tetragonal P4mm PbZr0.5Ti0.5O3(001) slab between two TiN(001) contacts held at the same potential, 16 cation planes thick, ending in (Zr,Ti)O2 below and PbO above, ordered alloy, rock-salt TiN strained to fit the film, abrupt single-domain model, polarized away from the top interface by r2SCAN+rVV10 (remark: not checked against measurements; the electrode is strained by up to 5.5%; sensitive to spin; carriers spilled into the film in r2SCAN+rVV10, so barriers and fields reflect a pinned band edge, not the interface) => electric displacement field in the film's middle 80.6 μC/cm²